At the r²SCAN level, a Sn-on-Si substitution (SnSi) in Hf3Si2 (P4/mbm) (substituted fraction x = 1/12) shows a density of states N(E) averaged over approximately EF ± 0.4 eV of 0.618 states/eV per atom. At the mBEEF level, Pt5Pd3Cr2 (Pm) (remark: not the ground state) shows a formation energy per atom of -0.20 eV/atom. At the r2SCAN+rVV10 level, Ag2Pd7Sr3 (C2/m) shows a density of states N(E) averaged over approximately EF ± 0.4 eV of 0.374 states/eV per atom. According to r²SCAN, a neutral Rh-on-Cu antisite defect (RhCu) (site 3 of 3) in Cu5Rh (Cmmm) (copper-rich, 36 atoms/cell) has a formation energy of 0.21 eV. According to r²SCAN, a Si-on-Bi substitution (SiBi) in Bi2SmO4Cl (P4/mmm) (substituted fraction x = 1/8) has a density of states N(E) averaged over approximately EF ± 0.4 eV of 0.253 states/eV per atom, a near-EF spin polarization of 89.32 %, a M_tot per cell of 20.71 μB and a maximum site-projected spin moment of 5.080 μB. According to r2SCAN+SOC, Au5Ta(110) (P4/mmm) (film thickness 4.1 Å) has a vacuum work function of 4.94 eV. According to SG4, Nb3Ti3GeSi2(10-10) (P-62m) (film thickness 17.7 Å) has a vacuum work function of 4.08 eV. At the r²SCAN level, the (11-20) surface of Ti2V2CN3 (R-3m) (5.9 Å film) shows a vacuum work function of 3.68 eV. According to r2SCAN+D3(BJ), ZrYP2(10-10) (R-3m) (film thickness 7.7 Å) has a vacuum work function of 3.84 eV. According to GGA-PBEsol, MoV2B4(100) (Immm) (film thickness 7.5 Å) has a density of states N(E) averaged over approximately EF ± 0.2 eV of 0.490 states/eV per atom. At the HSE12s level, GaZn3Ba(100) (I4mm) (film thickness 9.0 Å) shows a calculated bandgap energy of 0.00 eV. According to HSEsol, Ag6AuCuSc4 (I4mm) has a density of states N(E) averaged over approximately EF ± 0.4 eV of 0.290 states/eV per atom. According to r2SCAN+SOC, a Sr-on-Sc substitution (SrSc) (next to 2 As, 3 P and 1 Sb) in Sc6P3As2Sb (P-1) (substituted fraction x = 1/18) has a density of states N(E) averaged over approximately EF ± 0.4 eV of 0.159 states/eV per atom. At the MS-B86bl level, SnSrS2(010) (Pmn2_1) (film thickness 11.8 Å) shows a calculated direct band gap of 0.707 eV. At the r²SCAN level, a neutral I-on-S antisite defect (IS) (site 1 of 2) in ZrS2I2 (C2/m) (30-atom supercell, referenced to the pure elements) (remark: doubtful: it includes the strain energy of another functional's geometry) shows a formation energy of 1.01 eV. At the PET-OMat-S (machine-learned potential) level, a C-on-B substitution (CB) in Ir2SrB2 (Fddd) (substituted fraction x = 1/12) shows a substitutional energy of 1.57 eV.